At the rev-vdW-DF2 level, Ca5Ba4Se3Te6 (C2, no. 5) (remark: doubtful: it includes the strain energy of another functional's geometry) shows a formation energy referenced to the P-3m1 phases of Ca3SeTe2 and Ba3SeTe2 of 56.68 meV/atom.